Pb6STeSe4 (space group Cm, no. 8) was studied in r²SCAN, where its mixing enthalpy with respect to C2/m Pb6STe5 and C2/m Pb6SSe5 equals 4.675 meV/atom.